Computed values

| formula | symmetry | functional | volume per atom [Å3/atom] |
|---|---|---|---|
| monoclinic Sc₂Mn₂CoAl | C2/m | PET-OMat-S (machine-learned potential) | 14.8 |
| Mg4Te3S | Cm | DFT-PBEsol | 30.3 |
| La2Ni2O5 | P42/m | DFT (r2SCAN) | 13.1 |
| LuOH | R-3m | DFT (r2SCAN) | 11.7 |